Computed values

DFT-HSE06 predicts that Ta3WTi2C6 [P-3m1] (-0.5% uniaxial strain along [11-20]) has a near-Fermi-level density of states (DOS, window half-width ≈ 0.4 eV) of 0.256 states/eV per atom, a ΔE vs. the undeformed cell of 0.457 meV atom⁻¹ and a uniaxial stress (+ tensile, − compressive) of -2.767 GPa.